Task: estimate the r²SCAN+rVV10 result for the reaction RuO4 → RuO4* (with its Ru=O added across a bond of the surface's Si, which opens) on amorphous SiO2 with 4.1 Si-CH3 per nm² (1.45 nm² cell) (remark: one patch of a glass that a learned potential made; the slab may have a lower form).
Answer: Bader charge of the reacting Si atom at the transition state 3.23 e and Bader charge of the reacting Ru atom at the transition state 2.45 e

Task: estimate the r²SCAN+rVV10 result for the etch step (*N)2(*NH)Si(OH) + HF(g) → (*N)2(*NH)SiF + H2O(g) (HF replacing OH) on NH2/NH-terminated β-Si3N4(0001) (6.0 NH2/nm², 6.0 NH/nm²) (in-plane cell area of 1.50 nm²) (remark: charges from the smooth valence density).
Answer: Bader charge of the reacting Si atom at the transition state 3.10 e, Bader charge of the reacting O atom at the transition state -1.36 e, Bader charge of the reacting F atom at the transition state -0.88 e and Bader charge of the reacting H atom at the transition state 0.68 e

Task: estimate the r²SCAN+rVV10 result for the reaction BuSH → SBu* + H* (by S-H scission, opening one of the surface's Si-N bonds; BuSH = butanethiol) on amorphous Si2N2O functionalized with NH2 at 1.7/nm², OH at 3.4/nm² and NH at 3.4/nm² (supercell area of 1.18 nm²) (remark: one patch of a glass that a learned potential made; the slab has a lower form).
Answer: Bader charge of the reacting Si atom at the transition state 3.28 e, Bader charge of the reacting N atom at the transition state -1.81 e, Bader charge of the reacting S atom at the transition state -0.60 e and Bader charge of the reacting H atom at the transition state 0.44 e

Q: What does r²SCAN+rVV10 give for the reaction Si(nPr)Cl3 → SiC3H7Cl2* + Cl* (Si(nPr)Cl3 = trichloro(propyl)silane) on clean (100)-oriented TiN surface (supercell area of 1.16 nm²) (remark: its electronic state is in doubt)?
A: The Bader charge of the reacting Si atom at the transition state is 2.46 e and the Bader charge of the reacting Cl atom at the transition state is -0.78 e.